formula  symmetry  functional  result
GdCu2Si2  I4/mmm  r2SCAN  Im ε_inter at ħω = 0.5 eV 19; Im ε_inter at ħω = 0.75 eV 20; Im ε_inter at ħω = 1 eV 18; Im ε_inter at ħω = 1.25 eV 21; Im ε_inter at ħω = 1.5 eV 20; Im ε_inter at ħω = 2 eV 17
LaMgRh2Ga2  No. 164  r2SCAN  Im ε_inter at ħω = 3 eV 9.4; Im ε_inter at ħω = 5 eV 6.6
La3YGe2C  Immm  r2SCAN  Im ε_inter at ħω = 0.5 eV 26; Im ε_inter at ħω = 0.75 eV 21; Im ε_inter at ħω = 1 eV 18; Im ε_inter at ħω = 1.25 eV 19; Im ε_inter at ħω = 1.5 eV 17; Im ε_inter at ħω = 2 eV 13
Y3PtAl3  No. 12  r2SCAN  Im ε_inter at ħω = 0.5 eV 59; Im ε_inter at ħω = 0.75 eV 49; Im ε_inter at ħω = 1 eV 34; Im ε_inter at ħω = 1.25 eV 25; Im ε_inter at ħω = 1.5 eV 19; Im ε_inter at ħω = 2 eV 13
Sr2Ni4ZnGe3  P-4m2  r2SCAN  Im ε_inter at ħω = 0.5 eV 75; Im ε_inter at ħω = 0.75 eV 45; Im ε_inter at ħω = 1 eV 26; Im ε_inter at ħω = 1.25 eV 21; Im ε_inter at ħω = 1.5 eV 17; Im ε_inter at ħω = 2 eV 13
ZrTi2AgN  No. 123  r2SCAN  Im ε_inter at ħω = 0.5 eV 33; Im ε_inter at ħω = 0.75 eV 28; Im ε_inter at ħω = 1 eV 31; Im ε_inter at ħω = 1.25 eV 30; Im ε_inter at ħω = 1.5 eV 26; Im ε_inter at ħω = 2 eV 19
Y3Rh4Ga2  C2/m  r2SCAN  Im ε_inter at ħω = 3 eV 13; Im ε_inter at ħω = 5 eV 6.9
CuAg2Au8  No. 12  r2SCAN  Im ε_inter at ħω = 0.5 eV 69; Im ε_inter at ħω = 0.75 eV 22; Im ε_inter at ħω = 1 eV 8.5; Im ε_inter at ħω = 1.25 eV 4.4; Im ε_inter at ħω = 1.5 eV 2.6; Im ε_inter at ħω = 2 eV 2.8